ωB97X-D3(BJ) predicts that gaseous Co(SiH3)(CO)2⁺ (doublet, rearranged, cation of: dicarbonyl(silyl)cobalt) has a zero-point energy of 1.111 eV. ωB97X-D3(BJ) predicts that gaseous MnOF⁺ (quartet, cation of: fluorooxomanganese) has a zero-point energy of 0.099 eV. ωB97X-D3(BJ) predicts that gaseous GeF4(thf)⁺ (doublet, in loosely held pieces, cation of: tetrafluoro(tetrahydrofuran)germanium) has a zero-point energy of 3.408 eV. ωB97X-D3(BJ) predicts that gaseous MoCl3(NCMe)⁺ (triplet, cation of: (acetonitrile)trichloromolybdenum) has a zero-point energy of 1.405 eV. ωB97X-D3(BJ) predicts that gaseous Mo(NtBu)H⁻ (triplet, anion of: (tert-butylimido)hydridomolybdenum) (remark: a ground state's spin is unsure) has a zero-point energy of 3.560 eV. ωB97X-D3(BJ) gives gaseous Si(O)MeF⁻ (doublet, anion of: fluoro(methyl)oxosilicon) a zero-point energy of 1.140 eV, a lowest harmonic wavenumber of 141 cm-1 and a highest harmonic wavenumber of 3130 cm-1. ωB97X-D3(BJ) gives gaseous VO2Cl⁺ (doublet, cation of: chlorodioxovanadium) a zero-point energy of 0.184 eV. ωB97X-D3(BJ) predicts that gaseous Ge(NCO)4⁺ (doublet, cation of: tetrakis(isocyanato)germane) has a zero-point energy of 1.464 eV. ωB97X-D3(BJ) predicts that gaseous NiCl2(AsH3) (name: (arsine)dichloronickel) has a zero-point energy of 0.744 eV, a lowest harmonic wavenumber of 44 cm-1 and a highest harmonic wavenumber of 2359 cm-1. ωB97X-D3(BJ) predicts that gaseous ICl (name: iodine monochloride) has a zero-point energy of 0.026 eV and a harmonic wavenumber of 415 cm-1. ωB97X-D3(BJ) gives gaseous SnH2(NH2)2 (name: diamidodihydridotin) a zero-point energy of 1.756 eV. ωB97X-D3(BJ) gives gaseous tBuI⁻ (doublet, in loosely held pieces, anion of: tert-butyl iodide) a zero-point energy of 3.193 eV. ωB97X-D3(BJ) gives gaseous VO(NH2)⁻ (quartet, anion of: amidooxovanadium) a zero-point energy of 0.704 eV, a lowest harmonic wavenumber of 171 cm-1 and a highest harmonic wavenumber of 3635 cm-1. ωB97X-D3(BJ) gives gaseous W(PF3)⁻ (doublet, anion of: (trifluorophosphine)tungsten) (remark: a ground state's spin is unsure) a zero-point energy of 0.246 eV, a lowest harmonic wavenumber of 121 cm-1 and a highest harmonic wavenumber of 819 cm-1. ωB97X-D3(BJ) predicts that gaseous SiOF⁻ (singlet, anion of: fluorooxosilicon) has a zero-point energy of 0.133 eV. ωB97X-D3(BJ) gives gaseous IrBr2 (name: iridium dibromide) a zero-point energy of 0.041 eV. ωB97X-D3(BJ) gives gaseous HF⁺ (doublet, cation of: hydrogen fluoride) a zero-point energy of 0.189 eV and a harmonic wavenumber of 3046 cm-1. ωB97X-D3(BJ) predicts that gaseous In(NCO)3 (name: tris(isocyanato)indium) has a zero-point energy of 1.083 eV. ωB97X-D3(BJ) predicts that gaseous MoO2Cl2(AsH3)⁻ (doublet, in loosely held pieces, anion of: (arsine)dichlorodioxomolybdenum) has a zero-point energy of 0.876 eV. ωB97X-D3(BJ) predicts that gaseous SO2H2 (name: dihydridodioxosulfur) has a zero-point energy of 0.793 eV, a lowest harmonic wavenumber of 509 cm-1 and a highest harmonic wavenumber of 2583 cm-1. ωB97X-D3(BJ) predicts that gaseous RhCp(N2)⁻ (doublet, anion of: (cyclopentadienyl)(dinitrogen)rhodium) has a zero-point energy of 2.443 eV. ωB97X-D3(BJ) gives gaseous MoMe3⁺ (triplet, cation of: trimethylmolybdenum) a zero-point energy of 2.817 eV. ωB97X-D3(BJ) gives gaseous SbMe2(NHMe) (name: dimethyl(methylamido)antimony) a zero-point energy of 3.463 eV. ωB97X-D3(BJ) gives gaseous MoF4Cl⁻ (triplet, anion of: chlorotetrafluoromolybdenum) a zero-point energy of 0.257 eV, a lowest harmonic wavenumber of 121 cm-1 and a highest harmonic wavenumber of 678 cm-1. ωB97X-D3(BJ) gives gaseous PtF5⁺ (triplet, cation of: platinum pentafluoride) a zero-point energy of 0.320 eV, a lowest harmonic wavenumber of 156 cm-1 and a highest harmonic wavenumber of 750 cm-1. ωB97X-D3(BJ) gives gaseous Mo(iPrCp)H (name: hydrido(isopropylcyclopentadienyl)molybdenum) (remark: a ground state's spin is unsure) a zero-point energy of 4.732 eV. ωB97X-D3(BJ) predicts that gaseous Hf(NH2)4⁺ (doublet, cation of: tetraamidohafnium) has a zero-point energy of 2.668 eV. ωB97X-D3(BJ) gives gaseous Y(SiH3)Cl2⁻ (doublet, anion of: dichloro(silyl)yttrium) a zero-point energy of 0.674 eV, a lowest harmonic wavenumber of 56 cm-1 and a highest harmonic wavenumber of 2103 cm-1. ωB97X-D3(BJ) predicts that gaseous SiMe2⁺ (doublet, cation of: dimethylsilicon) has a zero-point energy of 1.947 eV. ωB97X-D3(BJ) predicts that gaseous Hf(NCO)4 (name: tetrakis(isocyanato)hafnium) has a zero-point energy of 1.446 eV. ωB97X-D3(BJ) predicts that gaseous Ge(vinyl)3⁺ (singlet, cation of: trivinylgermanium) has a zero-point energy of 3.510 eV. ωB97X-D3(BJ) predicts that gaseous InMe2(OiPr)⁺ (doublet, cation of: isopropoxodimethylindium) has a zero-point energy of 4.565 eV.